Simulation summary

Compound, Space group, Method, Result
BaCsN3O6, R3, PBEsol+D3(BJ), E_f -1.2 eV atom⁻¹
ordered ScAgAl0.75In0.25, Imm2, HISS, average DOS within approximately ±0.4 eV of the Fermi level 0.467 states/eV per atom; mixing energy relative to ScAgIn and ScAgAl in the P-6m2 structure 3.261 meV per atom